Calculated properties

At the hybrid DFT (HSE06) level, InCrO3 (Pnma, No. 62) (remark: not the ground state) shows a volume per atom of 10.4 Å³ per atom. According to r2SCAN+SOC, a neutral N interstitial in PdCu4Sb (F-43m) (24-atom cell) has a N(E) within ~0.4 eV of E_F of 0.309 states/eV per atom. At the vdW-DF-C09 level, a neutral Cl vacancy (V_Cl) in InSbCl6 (P312, No. 149) (pure-element reservoirs, 24-atom supercell) (remark: doubtful: it includes the strain energy of another functional's geometry) shows an energy of formation of 2.95 eV. According to DFT (r2SCAN), InGa5N3PAs2 (Cm) has an average In nearest-neighbor distance of 2.170 Å and an average Ga nearest-neighbor distance of 2.062 Å. At the HISS level, a (11-20) slab of Y2PtAs2 (film thickness ~8 Å, plane indexed on the ordered lattice) (remark: doubtful: this k-mesh is coarse for a metal) shows an electron affinity χ of 3.57 eV. According to DFT-LDA, a Zn-for-Al substitution (Zn_Al) (site 2 of 4) in InGaAl4As6 (Pm, No. 6) (sublattice concentration 1/16) (remark: doubtful: it includes the strain energy of another functional's geometry) has a substitution energy E_sub of 1.14 eV. At the r2SCAN+D3(BJ) level, Hg substituting for Ag (site 1 of 3) in CsAg3F6 (P1) (1 in 9) (remark: doubtful: it includes the strain energy of another functional's geometry) shows a substitution energy E_sub of -0.75 eV. At the r2SCAN+rVV10 level, a 2D sheet of Mn2NiO8 (P-3, No. 147) (thickness 1 layer) shows a total magnetic moment per atom of 0.18 μB per atom. According to SOGGA, a N-for-C substitution (N_C) in LaPt2B2C (I4/mmm, No. 139) (sublattice concentration 1/5) has a N(E) within ~0.4 eV of E_F of 0.370 states/eV per atom. According to r2SCAN+SOC, the (001) surface plane of NiWO4 (P21/c, No. 14) (t_film = 5.0 Å) has a surface energy per unit area of 0.97 J m-2. At the DFT (PBEsol) level, MnGaB (Cmmm, No. 65) shows a volume per atom of 10.7 Å³ per atom. At the PET-MAD-S 1.6 (machine-learned potential) level, Sc4SbTeSe2 (P2/m) shows a heat of formation of -1.51 eV/atom. At the DFT (r2SCAN) level, neutral Hf on the Mn site (Hf_Mn) in Hf4Mn (I4/m, No. 87) (cell size N_atoms = 25) shows an average outward displacement of the defect's nearest neighbors of 0.148 Å and a greatest distance moved by any host atom of 0.329 Å. According to r2SCAN+rVV10, a neutral Sc vacancy (V_Sc) in Sc2MnS4 (Fd-3m, No. 227) (cell size N_atoms = 28) (remark: not the ground state) has a M_tot per cell of 17 μB and a maximum atom-resolved spin moment of 4.234 μB. According to rMS-RPBEl, the (001) surface plane of Ca2MgO3 (Immm, No. 71) (t_film = 9.8 Å) has a computed E_gap of 2.17 eV. At the r2SCANh level, a Nb-for-Ag substitution (Nb_Ag) in chalcopyrite AgInS2 (sublattice concentration 1/8) (remark: doubtful: the moment doesn't fit the electron count, so bands are partly filled on this k-mesh) shows a computed largest spacing between adjacent energy levels near the Fermi level of 0.654 eV, a computed ε(lowest unoccupied) − ε(highest occupied) of 0.000 eV, a M_tot per cell of 1.25 μB and a maximum atom-resolved spin moment of 1.080 μB. In experiments on undoped AgInS2 (chalcopyrite, I-42d), the band gap is 1.9 eV (direct, at unspecified low temperature, electroreflectance).